Computed values

When Cu$_4$Al$_2$InBS$_8$ in C2 (biaxially strained by +1% in the (001) plane, cell otherwise fixed) is calculated with PET-OMAD-S (machine-learned potential), the energy relative to the unstrained structure is 2.181 meV/atom and the mean in-plane stress (negative in compression) is 1.951 GPa.
We ran r2SCAN on Nb$_3$Cr in P6$_3$/mmc and found that its V/N is 16.9 Å³ per atom.